Computed values

| Formula | Space group | Functional | Magnetic moment per atom [μB/atom] |
|---|---|---|---|
| orthorhombic TiSe | Pnma, orthorhombic | r²SCAN | 0.00 |